First-principles data

Crystal & Case & Theory & In–O(leaving group) distance [angstrom] & Absolute value of the imaginary frequency [cm^-1] \\
\hline
transition state 3 of the InF$_{2}$(H$_{2}$O)-OIn(OH)$_{2}$(H$_{2}$O) + HF$_{2}$⁻ reaction in water (In–O scission pathway, cluster model of In$_{2}$O$_{3}$) & 3 further explicit waters, etchant at 1 mol/L, a path on which the metal first binds the new group; at this point: 2 H transfers & B3LYP-D4/C-PCM & 2.268 & 904 \\